Calculated properties

GGA-PBEsol run on trigonal Co3Cu (space group P-3m1), biaxially strained by +1.5% in the (11-20) plane, cell otherwise fixed finished: mean nearest-neighbour (NN) spacing = 2.439 Å, minimum distance from Co to its nearest neighbors = 2.425 Å, largest Co–ligand distance in the first coordination shell = 2.567 Å
GGA-PBEsol run on trigonal MgCd2Te3 (space group P3m1), ε = +2.4% along [11-20], all other strain components zero finished: mean nearest-neighbour (NN) spacing = 2.817 Å, minimum distance from Mg to its nearest neighbors = 2.806 Å, largest Mg–ligand distance in the first coordination shell = 2.820 Å
GGA-PBEsol run on rhombohedral ordered EuGa0.5Al1.5 (space group R-3m), biaxially strained by -2.25% in the (0001) plane, cell otherwise fixed finished: mean nearest-neighbour (NN) spacing = 2.891 Å, minimum distance from Eu to its nearest neighbors = 3.193 Å, largest Eu–ligand distance in the first coordination shell = 3.500 Å
GGA-PBE run on HfZrSiGeTe8, sheet, on the lattice of HfTiSiGeTe8 finished: mean nearest-neighbour (NN) spacing = 2.727 Å, vertical height h between the lowest and highest atoms = 7.492 Å, mean distance between the zirconium site and the 8 closest atoms = 2.968 Å
GGA-PBE run on CoNiGeSi (space group P21), +2.4% uniaxial strain along [100], other dimensions held finished: mean nearest-neighbour (NN) spacing = 2.361 Å, minimum distance from Co to its nearest neighbors = 2.317 Å, largest Co–ligand distance in the first coordination shell = 2.905 Å
PBE+D3(BJ) run on Sn2WMoS8 (space group Pmm2), +3% uniaxial strain along [100], other dimensions held (remark: doubtful: a control may not isolate what it is meant to, or may not be quite as described) finished: mean nearest-neighbour (NN) spacing = 2.440 Å, minimum distance from Mo to its nearest neighbors = 2.352 Å, largest Mo–ligand distance in the first coordination shell = 2.450 Å
GGA-PBE run on orthorhombic TaCrN2 (space group Imm2), lattice parameters set to TaWN2 values finished: mean nearest-neighbour (NN) spacing = 2.174 Å, mean distance between the chromium site and the 6 closest atoms = 2.226 Å
PBE+D3(BJ) run on trigonal ordered W0.5Mo0.5Se1.5Te0.5 (space group P3m1), ε = -2.25% along [1-100], all other strain components zero finished: mean nearest-neighbour (NN) spacing = 2.551 Å, minimum distance from W to its nearest neighbors = 2.522 Å, largest W–ligand distance in the first coordination shell = 2.711 Å
rev-vdW-DF2 run on ordered Sn0.5Ge0.5S0.25Se0.75, sheet, +0.5% in-plane biaxial strain finished: mean nearest-neighbour (NN) spacing = 2.592 Å, vertical height h between the lowest and highest atoms = 8.319 Å, minimum distance from Ge to its nearest neighbors = 2.416 Å, largest Ge–ligand distance in the first coordination shell = 2.658 Å
GGA-PBE run on tetragonal Pb2AlNbO6 (space group P4/mmm), lattice parameters set to Pb2FeNbO6 values finished: mean nearest-neighbour (NN) spacing = 2.138 Å, mean distance between the aluminum site and the 6 closest atoms = 2.015 Å
GGA-PBE run on CrPO4, sheet finished: mean nearest-neighbour (NN) spacing = 1.643 Å, vertical height h between the lowest and highest atoms = 2.905 Å, cell length a = 6.362 Å, cell parameter along the b axis = 9.089 Å, average distance from the O site to the atoms in its nearest-neighbour shell = 1.576 Å
GGA-PBE run on orthorhombic AgCuAs2S2 (space group Pmn2_1), biaxially strained by -3% in the (010) plane, cell otherwise fixed finished: mean nearest-neighbour (NN) spacing = 2.299 Å, minimum distance from Cu to its nearest neighbors = 2.279 Å, largest Cu–ligand distance in the first coordination shell = 2.391 Å